NbTa5C6 (space group P-3m1) by r²SCAN-L (remark: doubtful: it includes the strain energy of another functional's geometry) => formation energy per atom -0.68 eV atom⁻¹
kesterite copper zinc germanium sulfide (space group I-4), +3% (100) biaxial strain by HSE06 => calculated bandgap energy 1.85 eV; vs experimental value: unstrained Cu2ZnGeS4 (kesterite, I-4): optical gap = 1.85 eV (powder, 298 K, direct-transition Tauc plot, synthesized with 5% sulfur excess, diffuse reflectance)
Li7O2Cl3 (space group I4/mmm), at p = 6 GPa by rSCAN => calculated lowest direct bandgap 6.077 eV
MgSrRh4 (space group F-43m) by PET-OMAD-S (machine-learned potential) => polycrystalline shear modulus in the Voigt-Reuss-Hill approximation 19.30 GPa, Young's modulus (Voigt–Reuss–Hill average) 55.48 GPa, c11 150.8 GPa, c12 144.8 GPa, c44 50.95 GPa, Poisson's ratio (Voigt–Reuss–Hill average) 0.437